Within r2SCAN+rVV10, Ge$_{3}$SiC$_{4}$ in P$\bar{6}$m2 (-1% uniaxial strain along [11-20]) is found to have a volume of 15.0 Å³ per atom.
Al$_{2}$ScB$_{6}$ in P6/mmm was studied in DFT-PBEsol, where its volume equals 8.9 Å³ per atom.
Within HSEsol, Ag2CaGe in Fm-3m is found to have a volume of 19.3 Å³ per atom.
Within MACE-MPA-0 (machine-learned potential), LiCaLuF6 in P3 (+1.6% uniaxial strain along [1-100]) is found to have a volume of 11.6 Å³ per atom.
Within DFT-PBEsol, BiIn$_{3}$Au$_{2}$Ni$_{10}$ in Pmmm is found to have a volume of 13.7 Å³ per atom.
Al$_{6}$Pd in P4/mmm was studied in SOGGA, where its volume equals 16.6 Å³ per atom.
Within MACE-MPA-0 (machine-learned potential), Ti$_{2}$Si$_{5}$C$_{7}$ in R3m (-1.5% biaxial strain in the (0001) plane) is found to have a volume of 11.1 Å³ per atom.
Au2MgSiS3Se in Cm was studied in DFT-HSE06, where its volume equals 22.4 Å³ per atom.